Computed values

Rh2Si (Pnma), Si on Rh's site, site of multiplicity 4 and symmetry .m., lowest such form found
functional: r²SCAN + dilute-defect thermodynamics with r²SCAN vibrations
remark: not checked against measurements
log10 of the equilibrium defect concentration per lattice site at 400 °C in the stoichiometric crystal: -18.2
log10 of the equilibrium defect site fraction (per lattice site) at 400 °C, 0.2 at.% Rh excess: -26.2
log10 of the equilibrium defect site fraction (per lattice site) at 400 °C, 0.2 at.% Si excess: -2.8

Al₃Ru₂ (#139), point defect Ru(Al), crystallographic site with 2 equivalent positions per conventional cell, site point group 4/mmm (D_4h)
functional: r²SCAN + dilute-defect thermodynamics with r²SCAN vibrations
remark: not checked against measurements; uses lower magnetic states in which it wasn't relaxed
log10 of the equilibrium defect concentration per lattice site at 400 °C in the stoichiometric crystal: -14.3
log10 of the equilibrium defect site fraction (per lattice site) at 400 °C, 0.2 at.% Al excess: -25.9
log10 of the equilibrium defect site fraction (per lattice site) at 400 °C, 0.2 at.% Ru excess: -2.7

Al₃Cu₂ (#164), point defect Cu(Al), Wyckoff site with 2 equivalent positions per conventional cell, oriented site-symmetry symbol 3m.
functional: r²SCAN + dilute-defect thermodynamics with r²SCAN vibrations
remark: not checked against measurements
log10 of the equilibrium defect concentration per lattice site at 400 °C in the stoichiometric crystal: -2.8
log10 of the equilibrium defect site fraction (per lattice site) at 400 °C, 0.2 at.% Al excess: -3.0
log10 of the equilibrium defect site fraction (per lattice site) at 400 °C, 0.2 at.% Cu excess: -2.7

Pd₂Si (#189), point defect V(Si), mult. 1, site sym. -62m
functional: RPBE + dilute-defect thermodynamics with r²SCAN vibrations
remark: the same calculation in r2SCAN missed its lab check on diffusion in compounds; the vibrations may not be converged with the k-points; the crystal distorts easily, so it may depend on the cell; may be far off, as the crystal is nearly unstable
log10 of the equilibrium defect concentration per lattice site at 400 °C in the stoichiometric crystal: -12.2
log10 of the equilibrium defect site fraction (per lattice site) at 400 °C, 0.2 at.% Pd excess: -7.0
log10 of the equilibrium defect site fraction (per lattice site) at 400 °C, 0.2 at.% Si excess: -18.3

NiSi₂ (#225), point defect V(Si)
functional: PBEsol + dilute-defect thermodynamics with r²SCAN vibrations
remark: the same calculation in r2SCAN missed its lab check on diffusion in compounds; which defect holds an off-stoichiometry is unsure
log10 of the equilibrium defect concentration per lattice site at 400 °C in the stoichiometric crystal: -6.2
log10 of the equilibrium defect site fraction (per lattice site) at 400 °C, 0.2 at.% Ni excess: -5.1
log10 of the equilibrium defect site fraction (per lattice site) at 400 °C, 0.2 at.% Si excess: -7.7

Mo (#229), point defect Moᵢ, near-⟨22-1⟩ Mo-Mo split interstitial on the Mo site
functional: RPBE + dilute-defect thermodynamics with r²SCAN vibrations
remark: not checked against measurements
log10 of the equilibrium defect concentration per lattice site at 400 °C: -48.3

AlPt (#198), point defect Pt(Al)
functional: RPBE + dilute-defect thermodynamics with r²SCAN vibrations
remark: not checked against measurements
log10 of the equilibrium defect concentration per lattice site at 400 °C in the stoichiometric crystal: -10.2
log10 of the equilibrium defect site fraction (per lattice site) at 400 °C, 0.2 at.% Al excess: -21.6
log10 of the equilibrium defect site fraction (per lattice site) at 400 °C, 0.2 at.% Pt excess: -2.7

Al₃Zr₄ (#191), point defect Al(Zr), Wyckoff site with 2 equivalent positions per conventional cell, point symmetry 6mm
functional: r²SCAN + dilute-defect thermodynamics with r²SCAN vibrations
remark: not checked against measurements; uses lower magnetic states in which it wasn't relaxed
log10 of the equilibrium defect concentration per lattice site at 400 °C in the stoichiometric crystal: -11.7
log10 of the equilibrium defect site fraction (per lattice site) at 400 °C, 0.2 at.% Al excess: -3.4
log10 of the equilibrium defect site fraction (per lattice site) at 400 °C, 0.2 at.% Zr excess: -19.9

TiAl₃ (#139), point defect V(Al), D0_22 phase, 2-fold Wyckoff position with site symmetry 4/mmm
functional: RPBE + dilute-defect thermodynamics with r²SCAN vibrations
remark: the same calculation in r2SCAN missed its lab check on diffusion in compounds
log10 of the equilibrium defect concentration per lattice site at 400 °C in the stoichiometric crystal: -15.3
log10 of the equilibrium defect site fraction (per lattice site) at 400 °C, 0.2 at.% Al excess: -16.9
log10 of the equilibrium defect site fraction (per lattice site) at 400 °C, 0.2 at.% Ti excess: -13.8

ZrAl₃ (#139), point defect Zr(Al), Strukturbericht D023, Wyckoff position of multiplicity 4, point symmetry 4mm
functional: r²SCAN + dilute-defect thermodynamics with r²SCAN vibrations
remark: not checked against measurements
log10 of the equilibrium defect concentration per lattice site at 400 °C in the stoichiometric crystal: -12.0
log10 of the equilibrium defect site fraction (per lattice site) at 400 °C, 0.2 at.% Al excess: -23.6
log10 of the equilibrium defect site fraction (per lattice site) at 400 °C, 0.2 at.% Zr excess: -2.7

Ni₂Si (#62), point defect Ni(Si)
functional: r²SCAN + dilute-defect thermodynamics with r²SCAN vibrations
remark: not checked against measurements
log10 of the equilibrium defect concentration per lattice site at 400 °C in the stoichiometric crystal: -7.1
log10 of the equilibrium defect site fraction (per lattice site) at 400 °C, 0.2 at.% Ni excess: -2.7
log10 of the equilibrium defect site fraction (per lattice site) at 400 °C, 0.2 at.% Si excess: -20.1

TiSi2 (Fddd), interstitial Si, in an open site, not as a dumbbell, lowest such form found, with a the shortest axis and c the longest
functional: RPBE + dilute-defect thermodynamics with r²SCAN vibrations
remark: not checked against measurements
log10 of the equilibrium defect concentration per lattice site at 400 °C in the stoichiometric crystal: -16.5
log10 of the equilibrium defect site fraction (per lattice site) at 400 °C, 0.2 at.% Si excess: -11.4
log10 of the equilibrium defect site fraction (per lattice site) at 400 °C, 0.2 at.% Ti excess: -20.8

YSi (#63), point defect V(Si)
functional: r²SCAN + dilute-defect thermodynamics with r²SCAN vibrations
remark: this method missed its lab check on diffusion in compounds; uses lower magnetic states in which it wasn't relaxed
log10 of the equilibrium defect concentration per lattice site at 400 °C in the stoichiometric crystal: -14.9
log10 of the equilibrium defect site fraction (per lattice site) at 400 °C, 0.2 at.% Si excess: -22.9
log10 of the equilibrium defect site fraction (per lattice site) at 400 °C, 0.2 at.% Y excess: -2.4

Al3Lu (Pm-3m), interstitial Al, in an open site, not as a dumbbell, lowest such form found
functional: r²SCAN + dilute-defect thermodynamics with r²SCAN vibrations
remark: not checked against measurements
log10 of the equilibrium defect concentration per lattice site at 400 °C in the stoichiometric crystal: -12.6
log10 of the equilibrium defect site fraction (per lattice site) at 400 °C, 0.2 at.% Al excess: -10.2
log10 of the equilibrium defect site fraction (per lattice site) at 400 °C, 0.2 at.% Lu excess: -15.6

Al₃Pd₂ (#164), point defect Pd(Al), Wyckoff site with 2 equivalent positions per conventional cell, oriented site-symmetry symbol 3m.
functional: r²SCAN + dilute-defect thermodynamics with r²SCAN vibrations
remark: not checked against measurements
log10 of the equilibrium defect concentration per lattice site at 400 °C in the stoichiometric crystal: -16.7
log10 of the equilibrium defect site fraction (per lattice site) at 400 °C, 0.2 at.% Al excess: -18.4
log10 of the equilibrium defect site fraction (per lattice site) at 400 °C, 0.2 at.% Pd excess: -14.3

PdSi (#62), point defect Siᵢ, most favourable hollow-site position identified, excluding dumbbell configurations
functional: r²SCAN + dilute-defect thermodynamics with r²SCAN vibrations
remark: not checked against measurements
log10 of the equilibrium defect concentration per lattice site at 400 °C in the stoichiometric crystal: -20.8
log10 of the equilibrium defect site fraction (per lattice site) at 400 °C, 0.2 at.% Pd excess: -24.9
log10 of the equilibrium defect site fraction (per lattice site) at 400 °C, 0.2 at.% Si excess: -17.5